First-principles data

CH$_3$Cl$_3$Sn [Pnma], +3.6% [001]/[010] shear strain
functional: rVV10
strain energy: 0.390 meV atom⁻¹
shear stress σ$_s$: 0.190 GPa

C$_2$H$_6$Cl$_5$TaTe [Cmc2$_1$], at p = 4 GPa
functional: DFT (LDA)
computed direct band gap: 1.472 eV

Ag$_5$As$_2$CuS$_8$ [C2], at p = 1 GPa
functional: hybrid DFT (HSE06)
distance from As to its farthest first-shell neighbor: 2.206 Å
volumetric change: -1.741 %

Cu$_2$IrNi [I4/mmm], (100) plane strained biaxially by -2.4%, remaining dimensions unchanged
functional: PBEsol+DMFT
largest persistent d-electron local moment in the paramagnet: 0.236 μB
max. instantaneous d moment: 1.017 μB
quasiparticle mass renormalisation: 1.291